Calculated properties

CsCl-type ScAg, (111) surface, top layer Ag, then Sc and, on the other side, top layer Sc, then Ag | r²SCAN | surface energy γ̄ (mean of top and bottom surfaces): 1.37 J m-2 | average isotropic surface stress (positive = tensile): 0.8 N/m